Calculated properties

Formula & Space group & Method & Result \\
\hline
Ca2ScOsO6 & P21/c & DFT-r2SCAN & density 5.73 g/cm³; energy relative to the most stable decomposition products -36 meV per atom; cohesive energy per atom 6.12 eV/atom \\
In5As4P & I4/m & r²SCAN+rVV10 & density 6.77 g/cm³; energy relative to the most stable decomposition products 207 meV per atom; cohesive energy per atom 3.05 eV/atom; electronic density of states at the Fermi level N(E_F) 0.54 per eV per atom \\
GaAg₃SrSe₄ & Pca2₁ & r²SCAN+rVV10 & density 5.81 g/cm³; energy relative to the most stable decomposition products 37 meV per atom; cohesive energy per atom 3.58 eV/atom \\
VRu₂O₆ & P2₁/c & r²SCAN+U & density 6.24 g/cm³ \\
NiPt & P63/mmc & DFT-r2SCAN & density 15.88 g/cm³; energy relative to the most stable decomposition products 103 meV per atom; cohesive energy per atom 5.20 eV/atom; electronic density of states at the Fermi level N(E_F) 1.62 per eV per atom \\
VHfB₄ & Pbam & DFT-r2SCAN & density 8.30 g/cm³; energy relative to the most stable decomposition products 120 meV per atom; cohesive energy per atom 6.77 eV/atom; electronic density of states at the Fermi level N(E_F) 0.27 per eV per atom \\
TbZrVO6 & P-1 & DFT-r2SCAN & density 5.65 g/cm³; energy relative to the most stable decomposition products 57 meV per atom \\
Sc2GeS5 & Pmmn & r²SCAN+rVV10 & density 3.13 g/cm³; energy relative to the most stable decomposition products 28 meV per atom; cohesive energy per atom 4.99 eV/atom \\